Within r2SCAN+rVV10, In4Te7Cl2 (P2/m) is found to have a net magnetic moment μ of 0.00 μ_B/atom.
Within r2SCAN+U, Li9Cr2F15 (P-1, no. 2) (remark: the magnetic order is undecided) is found to have a net magnetic moment μ of 0.23 μ_B/atom.
Within r2SCAN+rVV10, YGa (Cmcm, no. 63) is found to have a net magnetic moment μ of 0.13 μ_B/atom.
SbCl4F (I-4, no. 82) was studied in r2SCAN+rVV10, where its net magnetic moment μ equals 0.00 μ_B/atom.
LuAcCd2 (Fm-3m) was studied in PBE, where its net magnetic moment μ equals 0.00 μ_B/atom.
Within r2SCAN, Y2Ti3MoO12 (P21/c, no. 14) is found to have a net magnetic moment μ of 0.00 μ_B/atom.
Within r2SCAN, CaNiPN (P4/nmm, no. 129) is found to have a net magnetic moment μ of 0.00 μ_B/atom.
LuAsOI (P-3m1, no. 164) was studied in rev-vdW-DF2, where its net magnetic moment μ equals 0.00 μ_B/atom.
Within r2SCAN, ordered K0.5Na0.5AuH3 (Cmme, no. 67) is found to have a net magnetic moment μ of 0.00 μ_B/atom.
BaGe (Cmcm, no. 63) was studied in r2SCAN, where its net magnetic moment μ equals 0.00 μ_B/atom.
CuAuTe (Cmcm, no. 63) was studied in r2SCAN+rVV10, where its net magnetic moment μ equals 0.00 μ_B/atom.
Li6BaPd2 (P6/mmm) was studied in r2SCAN, where its net magnetic moment μ equals 0.00 μ_B/atom.